formula	space group	case	functional	remark	result	expt.
TaHfCN	R3m	-	SevenNet-0 (machine-learned potential)	-	volume 11.6 A^3/atom	-
ordered Ge$_{0.2}$Si$_{0.8}$	Cm	neutral $\mathrm{Ge_{i}}$, 30-atom cell	GFN1-xTB (tight binding)	-	theoretical widest band gap in the vicinity of the Fermi level 0.204 eV; theoretical energy gap between occupied and unoccupied states 0.204 eV	Ge0.2Si0.8 (alloy, amorphous): optical gap = 1.62 eV (film, hydrogenated (a-Si1-xGex:H), glow discharge)
ordered Ba$_{0.5}$Ca$_{0.5}$AuSi	Pmm2	-	LDA	-	DOS within ~0.4 eV of E$_{F}$ 0.562 states/eV per atom	-
ordered Mg$_{0.5}$Zn$_{0.5}$SiN$_{2}$	Pc	-	PBEsol+D3	doubtful: it includes the strain energy of another functional's geometry	mixing enthalpy with respect to Pna21 ZnSiN$_{2}$ and Pna21 MgSiN$_{2}$ -2.833 meV atom⁻¹	-
MgCdSe2	P3m1	(11-20) surface, 4.3 Å film	PBEsol	doubtful: it includes the strain energy of another functional's geometry	E$_{surf}$ 0.34 J m-2	-
monoclinic Co$_{3}$Se$_{4}$	-	(001) surface plane, 15.8 Å film	LDA	doubtful	work function φ 5.23 eV	-
lead bromide PbBr$_{2}$	-	$\mathrm{Sb_{Pb}}$ in a sheet, 6.25% Sb	HSE06	-	CBM depth below vacuum 4.15 eV	-
alpha-cristobalite SiO$_{2}$	P4$_{1}$2$_{1}$2	-	HSE06@PBE	-	theoretical electronic band gap 7.41 eV	SiO2 (quartz, P3121): band gap = 9.0 eV (approximate)